Li2IrReO6 (space group No. 148) by DFT (r2SCAN) (remark: doubtful: it includes the strain energy of another functional's geometry) -> formation enthalpy -1.6 eV per atom